Within LAK on r2SCAN geometries, an In atom (bonded to 4 O; 3.84 Å from the defect) at an O vacancy (charge 0; the missing O was bonded to 3 In; nearest metals In at 1.7 Å, In at 1.9 Å, In at 2.3 Å, In at 3.1 Å and Ga at 3.3 Å) in amorphous In-Ga-Zn oxide (In:Ga:Zn = 2:1:1) (remark: such values missed their lab check, which had only other elements; a learned potential made the glass) is found to have a ¹¹⁵In quadrupolar coupling constant C_Q of 160 MHz.

solid Ni(C7H14NS2)2 (C7H14NS2 has SMILES CCCCN(CC)C(=S)[S-]) (molecular crystal, space group P21/c, 2 formula units per primitive cell) was studied in r2SCAN+rVV10//rev-vdW-DF2 (remark: the same calculation in rev-vdW-DF2 missed its lab check on differences between like compounds; melting and decomposition are ignored; a very soft mode may overstate the entropy and pressure), where its log10 of the vapor pressure in Pa at 25 °C equals -12.6, its log10 of the vapor pressure in Pa at 200 °C equals -0.2, its log10 of the vapor pressure in Pa at 250 °C equals 1.8, its log10 of the vapor pressure in Pa at 300 °C equals 3.4 and its temperature giving 1 Torr saturation vapor pressure over the solid equals 533 K.

Within RPBE//r2SCAN+rVV10, (ethylcyclopentadienyl)(pyrrolyl)ruthenium adsorbed on bare W(110) (1.13 nm² cell) (remark: not checked against measurements; crowded by its periodic images; the adsorbed molecule has a nearly broken bond) is found to have an E_ads of the molecule (negative = bound) of -2.51 eV.

the complex between the products MoHCl4 and SiCl(OSiH3)3 of the gas-phase reaction of MoCl5 with SiH(OSiH3)3 (doublet; second reactant: a molecular model of a hydride; surface modeled: silica) was studied in ωB97X-D3(BJ), where its r(Mo–Cl) of the scissile bond equals 4.71 Å, its Mayer bond order of the reaction's scissile Mo–Cl bond equals 0.00, its r(Si–H) of the scissile bond equals 3.54 Å, its Mayer bond order of the reaction's scissile Si–H bond equals 0.00, its d(Mo–H) for the bond formed by the reaction equals 1.64 Å and its Mayer bond index of the Mo-H bond that the reaction creates equals 0.91.

Within optB88-vdW//r2SCAN+rVV10, bis(cyclopentadienyl)ruthenium adsorbed on a full inhibitor layer of pyridine (bound by pyridine → pyridine*; 2.5 per nm²) on pristine Ru(0001) (1.57 nm² cell) (remark: not checked against measurements) is found to have an E_ads of the molecule (negative = bound) of -0.86 eV.

Within RPBE, the asymmetric 105° grain boundary (-1 -7 0)/(0 0 1) in C49 ZrSi2 (remark: not checked against measurements) is found to have an excess energy of the grain boundary per unit area of 0.58 J m-2.

The reaction P-O + HF → P-F + H-O of one molecule with one P-O bond in borophosphosilicate glass (Si28B6P4O75, B:P:Si = 3:2:14) (at one 1.57 Å bond picked as typical, with the attacked P bonded to 4 O, and the leaving O to 1 P and 1 Si at an angle of 134° to the bond, at the transition state) was studied in r2SCAN+rVV10 (remark: the glass is a bond-switching model; other bonds change too; the highest of 2 saddles; the H passes by way of another atom; a higher saddle may lie on the way), where its ν_imag (rest of the glass frozen) equals 123 cm⁻¹, its P–O distance (attacked atom to leaving atom) equals 2.24 Å, its separation between the P under attack and the incoming molecule's F equals 1.56 Å, its F–H distance (F from the molecule, H the transferred atom) equals 3.19 Å and its O(leaving)–H(transferred) distance equals 1.55 Å.

the H-elimination step cyclo[CCHCHCHCH]* → cyclo[CCCHCHCH]* + H* on a NiAl(110) slab with Al/Ni termination was studied in optB88-vdW//rev-vdW-DF2 (remark: not checked against measurements), where its reaction energy at infinite separation of the adsorbed species equals 0.15 eV.

The reaction O-SiMe2(NMe2)* + H2O + H2O → O-SiMe2(OH)* + HNMe2 + H2O (co-reactant's ligand exchange; following O-H* + SiMe2(NMe2)2 → O-SiMe2(NMe2)* + HNMe2; the grafted Si is bonded to one O of the surface) on α-cristobalite SiO2(101) with 4.9 single silanols per nm² (1.63 nm² cell) was studied in rev-vdW-DF2//r2SCAN+rVV10 (remark: r2SCAN+rVV10 missed its lab check on barriers), where its activation barrier from the adsorbed state equals 0.71 eV, its ETS relative to separated reactants equals 0.01 eV, its Ea,rev (from adsorbed products) equals 1.10 eV and its ΔE‡_overall, largest rise from any state to a subsequent one, desorption step included equals 0.90 eV.

V–O bond cleavage in VO(OH)2-OVO(OH)2 (a cluster model of V2O5) by H2O2 in aqueous solution with the reagent's O–O bond left intact (3 further explicit waters, etchant at 1 mol/L, a path on which the metal first binds the new group) was studied in ωB97M-V/SMD//B3LYP-D4 (remark: this method missed its lab check; in ωB97M-V/SMD it lies below a neighboring minimum, so is no barrier from that side; includes the metal's uptake of water; the metal may hold too few waters; forms with a further bridge, which can be much lower, were left out), where its G_rel of the 2nd TS (H transfer, 25 °C, reference: reactants at infinite separation) equals 37.8 kJ mol⁻¹.

Within DD-r2SCAN, the (V_{O} + N_{O}) complex in indium gallium zinc oxide InGaZnO4 (space group P2/m) (with its cations ordered, on the O site with 2 Ga + 2 Zn neighbours at a mean 1.99 Å and the O site with 2 Ga + 2 Zn neighbours at a mean 1.99 Å, net spin 1 μB at charge +2 and 0 μB at charge +1, in a metastable form at charge +2) (remark: the pair isn't bound at some charges) is found to have a (+2/+1) charge transition level above the VBM of 1.24 eV and a (+2/+1) charge transition level below the CBM of 2.84 eV.

Within RPBE, Mo (space group Im-3m) (in hydrostatic tension) (remark: past the first instability in r2SCAN) is found to have a mean stress σm in hydrostatic tension at 18% mean normal strain of 40.0 GPa and a mean stress σm in hydrostatic tension at 20% mean normal strain of 39.0 GPa.